Crystal & System & Functional & Remark & Ga 1s binding energy shift in the initial-state approximation, relative to the Ga mean in the pristine film [eV] & Initial-state Ga 1s core-level binding energy shift relative to the same atom in the defect-free structure [eV] \\
\hline
amorphous phase of In-Ga-Zn-O with 2:1:1 cation stoichiometry & Ga atom (bonded to 4 O; 3.05 Å from the defect) at interstitial H (charge -1; as a hydroxyl; nearest metals Ga at 2.5 Å, Ga at 2.6 Å, In at 2.8 Å, Ga at 3.1 Å and Ga at 3.1 Å) & DFT (r2SCAN) & not checked against measurements; a learned potential made the glass; it may ionize in a larger cell; metals trap two of the electrons, and in HSE06 such forms are almost never as stable as charge +1; includes a lasting rearrangement of the glass; without the cell's charged background, about 0.2 eV higher per unit of positive charge; with the core hole its sign may differ & 0.04 & -0.03 \\